{"compound": "Al2 Ga1 In1 O6", "space_group": "Cm, No. 8", "method": "GGA-PBEsol", "electron effective mass [m_e]": 0.29}
{"compound": "Fe5Co3", "space_group": "Cmmm", "system": "+1.5% biaxial strain in the (001) plane", "method": "MEAM (force field)", "volume [Å³/atom]": 11.7}
{"compound": "CuZn5Te6", "space_group": "P3m1", "method": "PET-OMat-S (machine-learned potential)", "elastic constant C44 [GPa]": 14.18}
{"compound": "1T-stannic selenide", "space_group": "P3̄m1, No. 164", "system": "4 GPa", "method": "PET-OMat-S+D3(BJ) (machine-learned potential)", "lowest optical phonon at the zone centre (negative if imaginary) [cm⁻¹]": 149.3}
{"compound": "Co1 Cu2 Ga1", "space_group": "P4mm, No. 99", "system": "in the CoCu₂Al lattice", "method": "WC", "density of states within about 0.2 eV of the Fermi level [states/eV per atom]": 0.525, "mean Fermi velocity [10⁵ m/s]": 3.818, "spin polarisation near the Fermi level [%]": 11.00, "largest spin moment on one atom [μB]": 0.283}
{"compound": "Ag1 Ga1 Mg1 Pt1", "space_group": "F4̄3m, No. 216", "system": "2 GPa", "method": "GGA-PBE", "density of states within about 0.2 eV of the Fermi level [states/eV per atom]": 0.321, "mean Fermi velocity [10⁵ m/s]": 10.16}
{"compound": "Al6 Nb1 Ti1", "space_group": "Cmmm, No. 65", "system": "-1% [100] uniaxial strain", "method": "r²SCAN", "volume [Å³/atom]": 15.6}
{"compound": "Cr3 Fe3 Ge2", "space_group": "Amm2, No. 38", "system": "shear strain of +3% between the [100] and [010] directions", "method": "PET-OMat-S (machine-learned potential)", "energy relative to the unstrained cell [meV/atom]": 0.811, "shear stress [GPa]": 0.699}
{"compound": "Re1 Se4 Ta1", "space_group": "P6̄m2, No. 187", "system": "2 GPa", "method": "PBE+D3(BJ)", "lattice constant a [Å]": 3.353, "lattice constant c [Å]": 12.07, "density [g/cm³]": 9.656, "mean distance to the nearest neighbour [Å]": 2.545, "mean distance from the Ta site to its 6 nearest neighbours [Å]": 2.575}
{"compound": "LiNbS2", "space_group": "P3m1", "method": "GGA-PBEsol", "density [g/cm³]": 4.303, "mean distance to the nearest neighbour [Å]": 2.479, "lattice constant a [Å]": 3.307, "lattice constant c [Å]": 26.72}
{"compound": "As1 Bi1 Hg5 P2 Zn1", "space_group": "Amm2, No. 38", "method": "GGA-PBEsol", "remark": "doubtful", "volume [Å³/atom]": 24.7}
{"compound": "Pt3Ga7", "space_group": "Im-3m", "method": "r²SCAN", "formation energy [eV/atom]": -0.56}
{"compound": "Li1 S2 Sb1", "space_group": "C2/c, No. 15", "system": "-0.8% [010] uniaxial strain", "method": "GGA-PBEsol", "calculated band gap [eV]": 0.00}
{"compound": "Ag3 V1", "space_group": "Pm3̄m, No. 221", "system": "-1% [111] uniaxial strain", "method": "DFT-LDA", "density of states within about 0.2 eV of the Fermi level [states/eV per atom]": 0.772, "mean Fermi velocity [10⁵ m/s]": 3.236, "spin polarisation near the Fermi level [%]": 32.03, "largest spin moment on one atom [μB]": 2.620}
{"compound": "Mo2 S1 Se3", "system": "2D sheet", "method": "r²SCAN", "electron effective mass [m_e]": 0.49}
{"compound": "Nb1 Si2 Zr1", "space_group": "Pmmm, No. 47", "system": "2.5 GPa", "method": "GGA-PBEsol", "volume [Å³/atom]": 16.2}
{"compound": "wurtzite aluminum monophosphide", "space_group": "P6₃mc, No. 186", "system": "biaxially strained by +2% in the (0001) plane, cell otherwise fixed", "method": "revPBE+D3(BJ)", "energy relative to the unstrained cell [meV/atom]": 10.58, "mean in-plane stress, positive in tension [GPa]": 4.154}
{"compound": "Ba1 Cu1 O3 Sr1", "space_group": "C2/m, No. 12", "system": "ordered, space group C2/m, 44% unlike pairs", "method": "SevenNet-l3i5 (machine-learned potential)", "energy relative to the C2/m order with 56% unlike pairs [meV/atom]": -1.551}
{"compound": "Ag3 Ba1 Ga4", "space_group": "P4/mmm, No. 123", "system": "in the BaCu₃Ga₄ lattice", "method": "GGA-PBE", "density of states within about 0.2 eV of the Fermi level [states/eV per atom]": 0.411}
{"compound": "Cu2 Hf1 Si4 Zr1", "space_group": "P4mm, No. 99", "system": "+1% (001) biaxial strain", "method": "PET-OMat-S (machine-learned potential)", "volume [Å³/atom]": 15.6}
{"compound": "Hf1 N5 Nb1 Ti2 Zr1", "space_group": "Imm2, No. 44", "system": "[010] axis strained by +2%, remaining dimensions unchanged", "method": "r²SCAN", "mean distance to the nearest neighbour [Å]": 2.181, "shortest distance from Hf to its first shell of neighbours [Å]": 2.172, "longest distance from Hf to its first shell of neighbours [Å]": 2.256}
{"compound": "germanium(II) sulfide", "system": "2D sheet, -1.5% uniaxial strain along the shortest lattice vector", "method": "PBE+D3", "ionization potential [eV]": 5.13}
{"compound": "Ba2 Nb1 O6 Ti1", "space_group": "P4/mmm, No. 123", "method": "GGA-PBEsol", "formation energy [eV/atom]": -3.11}
{"compound": "Sc3Ge2N3O4", "space_group": "I-4m2", "method": "SevenNet-0 (machine-learned potential)", "remark": "without LO-TO splitting", "highest zone-center phonon [cm-1]": 948}